PBEsol ΔSCF on r2SCAN+rVV10 geometries run on clean (101̄0) surface of AlN, surface Al atom (bonded to 3 N, and to C of the adsorbate; level with the adsorbate-free surface's top heavy atom) beside reacted AlMe3 (split into C2H6Al (on Al and N) and CH3 (on Al)), coverage 1.08 per nm² (remark: its lab check passed, but had no case like this; other products may be lower) finished: Al 2p3/2 CLS relative to the substrate component = 0.73 eV
HSE06 ΔSCF on r2SCAN+rVV10 geometries run on Al₂O₃(0001) (α phase, clean surface), surface Al atom (bonded to 3 O, and to N of the adsorbate; 0.5 Å above the adsorbate-free surface's top heavy atom) beside the adsorbed product of the step SiMe2(NMe2)2 → SiMe2(NMe2)* + NMe2*, coverage 0.73 per nm² (remark: its lab check passed, but had no case like this; the product may have lower forms) finished: Al 2p3/2 CLS relative to the substrate component = -1.51 eV